We ran r2SCAN with HSE06 band edges on Ru_i in ordered Ga0.25Al0.75P [#215] (an ordered alloy) (remark: a lower state may be missing; less sure for a partly filled d or f shell; a charge may not be stable) and found that its (0/2−) CTL above the VBM is 2.06 eV and its (0/2−) CTL below the CBM is 0.25 eV.
We ran harmonic transition-state theory on optB88-vdW//rev-vdW-DF2 on the cleavage of adsorbed CH3CH(CH3)OH to adsorbed CH3C(CH3)OH plus adsorbed H on Mo(110) precovered to 1.1 PhMe per nm² (1.75 nm² cell) (remark: the same calculation in rev-vdW-DF2 missed its lab check on clean surfaces' barriers; any barrier to entering the layer is left out; may be too fast, as any rise to the separated fragments isn't counted) and found that its log10(reaction probability per collision from the gas) at 300 °C, site blocking by the layer ignored is -3.0.
When Tc on Zr's site in monoclinic ZrO2 [P21/c] (charge -3, spin 1, about C1 symmetry, nucleus: O with 3 Zr at 2.06 to 2.14 Å, 3.06 Å from the atom with the most spin) is calculated with HSE06 (remark: this charge is never the stable one; the ground state is unsure), the integrated p spin density inside the atomic PAW sphere is 0.004 electrons.
When the band of the antisymmetric Si-C stretch of CH3 bonded to Si (mixed with the rock of CH3 bonded to Si; one mode per cell) at the reacting site after the step O-H* + SiMe3(NMe2) → O-SiMe3* + HNMe2 on α-cristobalite SiO2(101) surface with 2.4 trimethylsiloxy and 2.4 OH groups per nm² (1.6 nm² cell) is calculated with r2SCAN+rVV10 (remark: not checked against measurements; one of several forms of this termination; the product may have lower forms), the per-cell infrared absorption intensity for light polarized normal to the surface is 0.0 km/mol.
We ran TASK on an O vacancy with added 2 H near the interface of amorphous La2O3 on amorphous SiO2 (6.0 Å into the amorphous SiO2 from interface 1) (remark: one site in one model; a metastable level in HSE06; the passivant doesn't stay bonded at the defect; the same calculation in HSE06 missed its lab check) and found that its (+2/+1) charge transition level above the VBM of amorphous La2O3 is 1.31 eV.
When inward diffusion of S at the Si-terminated C49-TiSi2(021) surface (axes a < c < b, 1.2 S atoms/nm², from its most stable site up to 2.37 Å deep to that 2.37 to 4.73 Å deep) is calculated with rev-vdW-DF2 (remark: not checked against measurements; the real surface would probably be partly covered by its own adatoms; a host atom moved far off its site; metastable, as a structure with a displaced host atom lies over 1 eV lower), the overall barrier height excluding zero-point energy is 2.84 eV, the shift in activation energy due to zero-point vibrations is 0 eV and the attempt frequency at 300 °C is 4e+12 s⁻¹.
When N_i in luzonite Ga0.75Al0.25As (an ordered alloy) is calculated with r²SCAN, the nearest-neighbour N–As distance, charge state 0 is 1.81 angstrom and the nearest-neighbour N–Al distance, charge state -1 is 1.83 angstrom.
When the reactant complex of the gas-phase ligand exchange CoCl2 + SiH2I2 → CoClI + SiH2ClI (quartet) is calculated with ωB97X-D3(BJ), the d(Si–Cl) for the bond formed by the reaction is 3.61 angstrom and the Si-Cl MBO (bond formed on reaction) is 0.04.
When BAs (F-43m) with Se on 3.12% of the As sites (1.1×10²¹ cm⁻³) (periodic array of neutral dopants, at the undoped r2SCAN lattice, no spin-orbit coupling) is calculated with LAK on r2SCAN geometries (remark: the same calculation in HSE06 missed its lab check), the Fermi level relative to the valence band maximum is 1.958 eV, the optical effective mass of electrons m*_opt is 0.403 m_0 and the unscreened plasma energy ħω_p is 1.98 eV.
We ran rev-vdW-DF2 on F on S's site in free-standing monolayer WS2 (2H) under 4% biaxial tension (remark: a lower bound, as the guest's own compounds aren't counted; not checked against measurements) and found that its formation energy in charge state 0, W-rich conditions, with F in equilibrium with F2 gas is -1.13 eV and its formation energy in charge state 0, S-rich conditions, with F in equilibrium with F2 gas is 0.04 eV.
When Va_P in zinc blende GaP (charge +3, atom: Ga with 3 P at 2.29 Å, 2.9 Å from the defect) is calculated with HSE06 ΔSCF on r2SCAN geometries (remark: such values missed their lab check, which had only other elements; one k-point can split like atoms by about 0.3 eV), the binding-energy shift of the Ga 2p photoemission peak from its position in the defect-free material is 1.50 eV.
We ran r2SCAN+rVV10 on a vacuum-separated HfO2 (111) slab containing 6 cation planes and constructed from the non-centrosymmetric orthorhombic structure (space group Pca2_1) (polar axis c, 1×2 cell, with 2 × (OH⁻ added on the positive face and H⁺ added on the negative face), doped with 2 La for Hf and 1 O vacancy per 90 Å² cell, dopants in the middle layers) (remark: not checked against measurements) and found that its average effective coordination number of La is 7.6, its average bond length around lanthanum is 2.447 angstrom, its mean net atomic charge of La from Bader analysis is 2.13 e, its shortest La–La distance is 3.50 angstrom, its smallest separation between lanthanum and a vacant oxygen site is 1.88 angstrom and its avg. bond-vector change (far from dopants) is 0.08 angstrom.
We ran rev-vdW-DF2 on a 5-layer stack of BN in Ab Ca Ab Bc Cb stacking (sites lettered from the bottom, anions in capitals) (remark: not checked against measurements; this method probably binds layers somewhat too strongly) and found that its layer-layer binding energy per vdW interface is 21.27 meV/Å^2.
When C_i in rock salt MgO (charge +4, no free-carrier scattering, 1e20 defects/cm³) is calculated with PBEsol (partly with r2SCAN force constants) + T-matrix and Boltzmann transport (remark: the same calculation in r2SCAN missed its lab check on dopants that give free carriers; the defect's scattering is probably a little low), the mode-averaged phonon-defect scattering rate at 2 THz with only the interatomic force constants (IFCs) perturbed is 14 ns⁻¹, the mode-averaged phonon-defect scattering rate at 3 THz with only the interatomic force constants (IFCs) perturbed is 56 ns⁻¹, the mode-averaged phonon-defect scattering rate at 4 THz with only the interatomic force constants (IFCs) perturbed is 200 ns⁻¹, the mode-averaged phonon-defect scattering rate at 6 THz with only the interatomic force constants (IFCs) perturbed is 260 ns⁻¹, the mode-averaged phonon-defect scattering rate at 8 THz with only the interatomic force constants (IFCs) perturbed is 310 ns⁻¹ and the mode-averaged phonon-defect scattering rate at 12 THz with only the interatomic force constants (IFCs) perturbed is 380 ns⁻¹.
We ran DD-PBE0 on HSE06 geometries on Sr_Hf in monoclinic HfO2 (charge -1, spin 1/2, about C1 symmetry, nucleus: O with 2 Hf at 2.02 to 2.09 Å, 1 O at 2.09 Å and 1 Sr at 2.38 Å, with the most spin) (remark: this charge is never the stable one) and found that its ¹⁷O isotropic hyperfine coupling constant is -50.6 MHz, its anisotropic ¹⁷O hyperfine coupling constant b (A∥ = a + 2b) is -90.4 MHz, its oxygen-17 quadrupole coupling constant (QCC) is -9.11 MHz and its Voronoi spin population of the atom is 0.555 electrons.
We ran TASK on interstitial In near the interface of amorphous Al2O3 on amorphous InGaZn4O7 (0.7 Å into the amorphous InGaZn4O7 from interface 2, bonded to 5 O at charge +3, bonded to 5 O at charge +1) (remark: one site in one model; one charge is only metastable; the glass itself may hold the carrier; includes a wider rearrangement of the stack; the defect moves or rebonds away from this site; not converged with the cell's size; the same calculation in HSE06 missed its lab check) and found that its (+3/+2) charge transition level above the VBM of amorphous InGaZn4O7 is 2.32 eV.
We ran HSE06 on the Va_N–C_Si center in β-Si3N4 [#176] (on the N site with 3 Si neighbours at a mean 1.74 Å, net spin 1 μB at charge -2 and 0 μB at charge -3, in a metastable form at charge -2) (remark: it has rearranged away from the named sites; the same atoms are lower as another defect; such barriers missed their lab check, and real ones can be far lower) and found that its classical barrier to electron trapping by the defect in charge state -2, from configuration-coordinate curves is 0.54 eV, its activation barrier for capture of an electron at charge -2, Marcus model is 0.17 eV and its hole capture barrier from Marcus theory (initial charge state -3) is 1.51 eV.
We ran HSE06 on r2SCAN+rVV10 geometries on layered hexagonal (held flat) GaN with Be on 8.33% of the cation sites and Hf on 8.33% of the cation sites (stress-free, one quasi-random Ga40Be4Hf4N48 cell) (remark: not checked against measurements) and found that its ΔE_VBM with respect to the wurtzite phase (aligned at anion sites) is 0.51 eV and its conduction band edge position relative to the wurtzite conduction band edge, aligned at the anions is -0.05 eV.
When Ru substituting for Ti at the coincidence interface of C54 TiSi2(001) with Ta-terminated WC-type TaN(0001) (one solute atom per 1.38 nm², matched at 7:19 surface cells, rotated by 4.2°, TaN strained by -1.2% and -1.8%, with a the shortest axis and c the longest) is calculated with PBEsol (remark: not checked against measurements; an idealized interface, with no sites tried inside the TaN), the segregation energy at the most stable site, relative to a substitutional site in bulk TiSi2 (negative = favorable segregation) is -0.72 eV.
When the reaction Zn(C2H5)2(g) + NH2* → NH(ZnC2H5)* + C2H6(g) (exchange with a surface group; the two bonds swap partners) at a surface Ga atom on H-terminated GaN(0001) apart from the reaction site (H on three top atoms in four, a neighbouring Ga bears H, 1.05 nm² cell) is calculated with HSE06-D3(BJ)//r2SCAN+rVV10 (remark: not checked against measurements; a barrierless path may exist; a higher saddle may lie on the way; the saddle covers only a later part of the step; the saddle covers only part of the step; the surface rearranged as it relaxed), the reverse activation energy from the adsorbed products is 0.41 eV.
We ran HSE06 ΔSCF on an O atom (bonded to 2 Zr at 2.11 to 2.24 Å and 2 Hf at 2.15 to 2.17 Å; 2.5 Å from the defect's centre; 5.2 Å into the orthorhombic Hf0.5Zr0.5O2 from the interface) at an O vacancy (charge -2; 4.5 Å into the orthorhombic Hf0.5Zr0.5O2 from the interface) in a stack of layer of (100)-oriented o-Hf0.5Zr0.5O2 with an amorphous SiO2 underlayer (remark: atoms' shifts narrowly missed their lab check; one small model of the interface; the alloy is an ordered stand-in) and found that its O 1s core-level shift vs. the average line in pristine orthorhombic Hf0.5Zr0.5O2 is 0.14 eV.
When Si2H6(ads) → SiH3SiH2(ads) + H(ads) on Si-terminated CoSi2(111) at a Cp precoverage of 2.7 nm⁻² (1.49 nm² cell) is calculated with harmonic transition-state theory on r2SCAN+rVV10//rev-vdW-DF2 (remark: the same calculation in rev-vdW-DF2 missed its lab check on clean surfaces' barriers; the layer rearranges into a higher form than its reference, and a lower one may exist; the barrier may be far too high, as the path may not begin at the reactant's lowest pose; the search may have missed a lower arrangement of the layer; DFT didn't follow the whole path), the log10 of the reverse rate coefficient in s⁻¹ per surface site at 300 °C, for unit coverages of the reacting species is -0.8.
When polar Pca2₁ HfO2 with cation-site fractions of 6.25% Mg and 6.25% Mo (stress-free, one quasi-random Hf28Mg2Mo2O64 cell) is calculated with r2SCAN+rVV10, the density is 9.896 g/cm3 and the ω_eff of the polar phonons is 302 cm⁻¹.
We ran HSE06 on a germanium dangling bond back-bonded to three germanium atoms near the interface of GeO2 with Ge(001) (1.5 Å into the Ge from interface 2, total charge 0, reaction: Ge• + NH3 → Ge-NH2 + H) (remark: one path at one site in one model; the bonds that change differ from those named; the released atom ends up bonded, not free; an end point may not be fully relaxed; may include a change elsewhere in the stack; not checked against measurements) and found that its initial-state energy relative to the isolated neutral dangling bond and gas-phase NH3 is 0.11 eV, its relative energy of the transition state (zero: separated neutral dangling bond and NH3 gas molecule) is 1.54 eV and its final-state energy, EFS, with the bare neutral dangling bond and NH3 in the gas phase as the energy zero is 0.42 eV.